DFT results

At the PBEsol level, cubic OsSb₃ (osmium antimonide) (Im3̄) shows a density ρ of 9.14 g cm⁻³, a ΔE vs. competing phases of 75 meV atom⁻¹ and a DOS at E_F of 1.17 per eV per atom.

At the r2SCAN level, tetragonal MgAl₂GeN₄ (I4̄2m) shows a density ρ of 3.89 g cm⁻³, a ΔE vs. competing phases of 38 meV atom⁻¹ and a crystal binding energy relative to isolated atoms of 5.14 eV per atom.